Calculations on the reaction Hf* + 4 F* + 2 H2(g) → Hf vacancy + HfH2F2(g) + 2 HF(g) at a top Hf atom (originally bonded to 6 F) on HfF4(-111) slab (1.78 nm² surface cell) with ωB97M-V//r2SCAN+rVV10 (remark: r2SCAN+rVV10 missed its lab check on which materials etch) yield an energy of the overall reaction per atom removed of 7.14 eV.